When trigonal CaGeF6 (P-31c, trigonal) is calculated with BEEF-vdW (remark: doubtful: it includes the strain energy of another functional's geometry), the E_f is -3.13 eV atom⁻¹.

We ran PET-OMat-S (machine-learned potential) on Zr2TiCo3Cu6 (Fmmm) (-1.6% biaxial strain in the (001) plane) and found that its ΔE vs. the undeformed cell is 4.780 meV atom⁻¹ and its mean biaxial stress (tension positive) is -3.604 GPa.

When Sc2PSb (P63/mmc) (on the lattice of Sc2PBi) is calculated with TM, the calculated band gap is 0.00 eV.

When BaSr2RhO5 (Immm) is calculated with r²SCAN (remark: doubtful: the average over energy may be far from the value at the Fermi level itself, and can even change the other way), the near-Fermi-level density of states (DOS, window half-width ≈ 0.2 eV) is 0.422 states/eV per atom.